When an O atom (bonded to 1 In, 1 Ga and 2 Zn at 1.82 to 2.32 Å) in a-InGaZnO$_{4}$ obtained at a quenching rate of 3 K ps⁻¹ (defect-free, quenched sample 5) is calculated with LAK on r2SCAN geometries (remark: such values missed their lab check; a learned potential made the glass), the ¹⁷O quadrupole coupling C_Q (eQV_zz/h) is 3.89 MHz.